DFT results

## GaInSe$_{2}$Te monolayer of the α-In$_{2}$Se$_{3}$ structure type, stacked Se-Ga-Te-In-Se upward from the bottom, whole-cell coherent switching with frozen lattice, polar form: 4-fold metal down
DFT-LDA results
remark: not checked against measurements; rough, as the gap is nearly or fully closed; the gap closes away from the polar form, so it's sensitive to the k-mesh
ΔE$_{sw}$ from the polar form: 218.43 meV per 5-atom cell
E$_{b}$ (reversed → polar): 5.13 meV per 5-atom cell